Formula, Symmetry, Case, Functional, Remark, Substitution energy [eV]
tetragonal AlBN₂, P4̄m2, "In at the Al position, 1 of 8 replaced", SevenNet-l3i5 (machine-learned potential), -, 4.94
ilmenite-type LiNbO₃, R3̄, "F at the O position, 1 of 24 replaced", r²SCAN+D3(BJ), doubtful: it includes the strain energy of another functional's geometry, 0.40
cubic V₆FeNi, Pm3̄, "Cr at the Fe position, 1 of 4 replaced", revTPSS, doubtful: it includes the strain energy of another functional's geometry, 0.75
chalcopyrite ZnGeP₂, -, "As at the P position, 1 of 16 replaced", PBEsol, -, 0.22
Si3C2Ge, Pmm2, "Ga substituting for Si (site 2 of 4), 1 in 12", PET-OMAD-S (machine-learned potential), -, -0.26
trigonal ordered W₀.₅Mo₀.₅SSe, P3m1, "Cl at the S position (next to 3 Mo), -1.5% (0001) epitaxial strain, dopant fraction 1/8", r²SCAN, doubtful: it includes the strain energy of another functional's geometry, 1.10
Li2CdSnS4, Pmn21, "Se substituting for S (site 2 of 3), 1 in 16", PBE, -, 0.19
ordered In₀.₅Ga₀.₅Te, -, "Zn at the Ga position in a sheet, 1 of 9 replaced", PBE, -, 0.54
tetragonal ordered HfSiSe₀.₅S₀.₅, P4mm, "C at the S position, 1 of 4 replaced", PBE, -, 3.48
shandite-type Ni₃Sn₂S₂, R3̄m, "Se at the S position, 1 of 8 replaced", PBEsol, -, 0.43
cubic ordered Cd₀.₇₅Zn₀.₂₅Se, P4̄3m, "Au at the Zn position, 1 of 4 replaced", r²SCAN, -, 2.58
orthorhombic Ga₂AlNAs₂, Imm2, "Sn at the Ga position (next to 4 As), 1 of 10 replaced", PBEsol, -, 1.12
LaBiO₂I₂, -, "As at the Bi position in a sheet, 1 of 4 replaced", PBE+rVV10L, doubtful: it includes the strain energy of another functional's geometry, 1.02
rhombohedral Cs₂CdSe₂O₆, R3̄m, "Zn at the Cd position, 1 of 4 replaced", PET-OMat-S (machine-learned potential), -, 0.05
hexagonal Ba₅Al₅Pb, P6̄m2, "La at the Ba position (5-fold site), 1 of 15 replaced", r²SCAN, -, -0.28
B1 LaAs, -, "Sr at the La position, 1 of 27 replaced", revPBE, doubtful: it includes the strain energy of another functional's geometry, 1.16
monoclinic ordered Hf₀.₅Ti₀.₅SeTe, P2/m, "Bi at the Se position, 1 of 8 replaced", r²SCAN+rVV10, doubtful: it includes the strain energy of another functional's geometry, 2.61
Li5NCl2, R-3m, "O substituting for N, 1 in 4", PBEsol, -, -2.14
monoclinic Na₂Ga₂Se₃, C2/m, "S at the Se position (site 1 of 2), 1 of 12 replaced", PBE+D3, doubtful: it includes the strain energy of another functional's geometry, -0.25
defect chalcopyrite ZnAl₂Se₄, -, "Cd at the Al position (site 1 of 2), 1 of 10 replaced", WC, doubtful: it includes the strain energy of another functional's geometry, 2.11
monoclinic TaSi₃C₂Ge₂, Cm, "Sb at the Si position (site 1 of 3), 1 of 9 replaced", LDA, doubtful: it includes the strain energy of another functional's geometry, 2.14
monoclinic ordered In₀.₃₇₅Al₀.₆₂₅P, Cm, "Sb at the P position (site 8 of 8), 1 of 16 replaced", PBE, doubtful: it includes the strain energy of another functional's geometry, 1.10
orthorhombic ordered In₀.₅Ga₀.₅As, Amm2, "Hg at the Ga position (site 1 of 2), 1 of 8 replaced", PBE+D3, doubtful: it includes the strain energy of another functional's geometry, 1.26
monoclinic ordered Sc₀.₈In₀.₂N, C2/m, "O at the N position (next to 2 In and 4 Sc), 1 of 15 replaced", optB88-vdW, doubtful: it includes the strain energy of another functional's geometry, -2.60
hcp Li, P6₃/mmc, "Mg substitutional, 1 of 48 replaced", PET-MAD-S 1.6 (machine-learned potential), -, -0.07
rhombohedral ordered Sn₀.₁Ge₀.₆Si₀.₃, R3m, "Bi at the Ge position (site 3 of 6), 1 of 18 replaced", r²SCAN, -, 1.39
trigonal NbWSe₂Te₂, P3m1, "Br at the Te position (site 1 of 4), 1 of 12 replaced", MACE-MPA-0 (machine-learned potential), doubtful: it includes the strain energy of another functional's geometry, 0.45
tetragonal Sr₂CuO₄, I4/mmm, "N at the O position (next to 1 Cu), 1 of 20 replaced", AM05, -, 4.16
monoclinic ordered Sn₀.₇₅Ge₀.₂₅O₂, P2, "In at the Sn position (site 1 of 3), 1 of 6 replaced", SevenNet-0 (machine-learned potential), -, 1.36
tetragonal LiBi, P4/mmm, "Ge at the Bi position, 1 of 16 replaced", PBEsol, -, 0.58
Ge, -, "P substitutional, 1 of 32 replaced", revPBE, doubtful: it includes the strain energy of another functional's geometry, 0.57
monoclinic BiSb₃S₂Te₄, Cm, "Pb at the Sb position (site 3 of 3), 1 of 9 replaced", SevenNet-0 (machine-learned potential), doubtful: it includes the strain energy of another functional's geometry, -0.76